bare, unpassivated NiSi(010) (space group No. 62, Pnma setting, b shortest), C atom (bonded to 2 H, C and Al, and to Ni of the surface) of intact adsorbed AlEt3, coverage = 0.89/nm2
functional: PBEsol ΔSCF on r2SCAN+rVV10 geometries
remark: its lab check passed, but had no case like this; the thin slab distorts; the surface is metastable, as it has a lower form; at best metastable, as a reacted form is lower
C 1s XPS peak position on a Fermi-referenced binding-energy scale calibrated with one measured line: 283.81 eV

reaction W(CH3C(CH2)(CH3)N)((CH3)3CN)* → W((CH3)3CN)* + CH3C(CH2)(CH3)N* on Si-terminated tetragonal WSi2(112)
functional: rev-vdW-DF2
remark: the saddle has no imaginary mode on a rigid slab
r(W···N) of the scissile bond in the transition structure: 3.06 Å
q$_{Bader}$(ads) at the TS: -1.85 e
change in forward activation energy on including zero-point energy: -0.04 eV

BiReO4 (space group Cmcm), r2SCAN structure, axes a < c < b
functional: HSE06 + Boltzmann transport with a constant mean free path
remark: the same calculation in r2SCAN missed its lab check; the mean Hall coefficient's sign depends on the scattering that is assumed; so anisotropic that a polycrystal's value can lie far from the mean; numerically unsure, as it hardly conducts in one direction
initial slope dρ_H/dB of the ordinary Hall resistivity for B ∥ a at 295 K (negative if electron-like): -0.050 ×10⁻¹⁰ m³/C
low-field ordinary Hall constant at 295 K for a field applied along the b direction (positive if hole-like): 0.006 ×10⁻¹⁰ m³/C
ordinary part of the weak-field Hall coefficient at 295 K for H//c (R$_{H}$ < 0 if electron-like): -0.672 ×10⁻¹⁰ m³/C
ordinary R$_{H}$ at 295 K (low-field limit, directional average, negative if electron-like): -0.239 ×10⁻¹⁰ m³/C

gas-phase ion-pair dissociation e⁻ + AgCl(N$_{2}$) → Ag(N$_{2}$)⁺ + Cl⁻ + e⁻
functional: r2SCAN-D4//ωB97X-D3(BJ)
remark: not checked against measurements
E$_{th}$ (thermochemical, 0 K): 7.38 eV

monoclinic ZrO2 (space group P21/c), C on Zr's site, neutral, C relaxed off the site, like an interstitial beside a vacancy, 1e20 defects/cm³, averaged over directions
functional: HSE06 (partly with r2SCAN force constants) + T-matrix and Boltzmann transport
remark: the same calculation in r2SCAN missed its lab check; the host's anharmonic force constants fit less well than usual
phonon thermal conductivity degradation (T = 300 K): 24 %
300 K thermal resistivity rise due to defects: 29 m K/kW

BiAlO$_{3}$ with the perovskite structure, space group R3c, zero stress
functional: r2SCAN+rVV10
remark: not checked against measurements
avg. bond distance for Bi: 2.425 Å
shortest Bi–X bond (X = any bonded atom): 2.309 Å
effective number of nearest neighbors around Bi: 6.7
maximum displacement of bismuth atoms from their ideal sites: 0.46 Å
avg. bond distance for Al: 1.911 Å
shortest Al–X bond (X = any bonded atom): 1.871 Å

gas-phase reaction Pt(acac)2 → Pt(acac)(CH3) + CH3C(O)CHCO, acac: acetylacetonate
functional: optB88-vdW//PBE0-D3(BJ)
remark: the same calculation in ωB97M-V missed its lab check on main-group barriers; the saddle lies below the separated products; a bond opens before this saddle, over an unknown barrier
enthalpy of activation at 298 K for a single step: 169.0 kJ mol⁻¹

two-atom system of uncharged Rb and Au in free space, lowest-lying state found, classical elastic scattering, repulsive part of the interaction, vs. relative kinetic energy
functional: scalar-relativistic ωB97M-V
remark: not checked against measurements
momentum transfer cross-section σ$_{mt}$ at a collision energy of 100 eV: 5.17 Å²
momentum transfer cross-section σ$_{mt}$ at a collision energy of 300 eV: 3.36 Å²
momentum transfer cross-section σ$_{mt}$ at a collision energy of 1000 eV: 1.94 Å²
momentum transfer cross-section σ$_{mt}$ at a collision energy of 3000 eV: 1.06 Å²